Computed values

| Formula | Theory | Remark | Result |
|---|---|---|---|
| dissociation of adsorbed HCHO into adsorbed HCO and H on Ir(111) | harmonic transition-state theory on RPBE//rev-vdW-DF2 | the saddle is mainly another motion than the bond's breaking | log10 of the forward rate constant in s⁻¹ at 200 °C 12.0; log10 of the forward rate constant in s⁻¹ at 300 °C 12.2; log10 of the forward rate constant in s⁻¹ at 400 °C 12.3; log10 of the reverse rate constant in s⁻¹ at 300 °C, per site at unit coverages 4.6; log10 of the fraction of gas-phase collisions with the surface that lead to reaction at 300 °C -3.7 |
| gas-phase AlF(NH2)2 fragmentation yielding AlF(NH2) and NH2 | ωB97M-V//ωB97X-D3(BJ) | not checked against measurements | 0 K bond dissociation energy 4.69 eV |